Calculated properties

| formula | system | functional | remark | isotropic 69Ga hyperfine splitting constant of the atom bearing the most spin density, in the 0 charge state [MHz] |
|---|---|---|---|---|
| near-interface Ga dangling bond with three N back-bonds at SiO2/GaN(1-100) | 0.6 Å into the GaN from interface 1 | HSE06 hybrid DFT | one site in one model; this method missed its lab check | 3971.8 |